Computed values

According to DFT-r2SCAN, the recoil ejection of HfF from the surface of a-HfO₂ with F (reconstructed) (kick along the outward normal to the group HfF as a whole with ligands that it shared with its neighbours, which has 4 Hf-O, 2 Hf-F and 1 F-Hf bonds to the surface and whose Hf lies 3.49 Å below the highest atom, 1.19 nm² cell at 0 K) (remark: a learned potential made the glass) has a mean Bader charge of the F bonded to it (before the kick) of -0.73 e, a mean Bader charge of the Hf bonded to it (before the kick) of 2.71 e and a mean Bader charge of the O bonded to it (before the kick) of -1.30 e.